Simulation summary

Crystal & Case & Method & Remark & Result \\
\hline
gaseous La(NH2)(OEt)2 & name: amidodiethoxolanthanum & binary-encounter-Bethe (BEB) theory on Hartree-Fock orbitals with an ωB97M-V threshold & not checked against measurements & peak electron-impact total ionization cross section (TICS) 22.0 Å²; electron energy at which the ionization cross section peaks 79 eV \\
gaseous InMe(tBu) & name: (tert-butyl)(methyl)indium & binary-encounter-Bethe (BEB) theory on G0W0 levels//ωB97X-D3(BJ) & this method missed its lab check & peak electron-impact total ionization cross section (TICS) 20.6 Å² \\
gaseous GaF2Cl & name: chlorodifluorogallium & binary-encounter-Bethe (BEB) theory on G0W0 levels//ωB97X-D3(BJ) & this method missed its lab check & peak electron-impact total ionization cross section (TICS) 7.84 Å² \\
gaseous IrO2 & name: iridium dioxide & binary-encounter-Bethe (BEB) theory on G0W0 levels//ωB97X-D3(BJ) & not checked against measurements & peak electron-impact total ionization cross section (TICS) 8.47 Å²; electron energy at which the ionization cross section peaks 88 eV \\
gaseous Se(OEt)2 & name: diethoxoselenium & binary-encounter-Bethe (BEB) theory on Hartree-Fock orbitals with an ωB97M-V threshold & this method missed its lab check & peak electron-impact total ionization cross section (TICS) 17.1 Å² \\
gaseous Cu(OMe)2 & name: dimethoxocopper & binary-encounter-Bethe (BEB) theory on G0W0 levels//ωB97X-D3(BJ) & not checked against measurements & peak electron-impact total ionization cross section (TICS) 13.1 Å²; electron energy at which the ionization cross section peaks 94 eV \\
gaseous YH(OiPr)2 & name: hydridodiisopropoxoyttrium & binary-encounter-Bethe (BEB) theory on G0W0 levels//ωB97X-D3(BJ) & not checked against measurements & peak electron-impact total ionization cross section (TICS) 26.6 Å²; electron energy at which the ionization cross section peaks 75 eV \\
gaseous ZnH(hmds) & name: (bis(trimethylsilyl)amido)hydridozinc & binary-encounter-Bethe (BEB) theory on Hartree-Fock orbitals with an ωB97M-V threshold & this method missed its lab check & peak electron-impact total ionization cross section (TICS) 28.2 Å² \\